Calculated properties

one adsorbed molybdenum atom at a step with a triangular microfacet (B type) on the (111) surface of copper was studied in r2SCAN+rVV10 (remark: the adatom is metastable, as it's lower once it enters or rearranges the surface), where its shortest distance to an Cu atom at the bottom of the step equals 2.59 Å, its Bader net atomic charge at the bottom of the step equals 0.45 e and its absolute Hirshfeld spin magnetic moment at the base of the step equals 3.74 μB.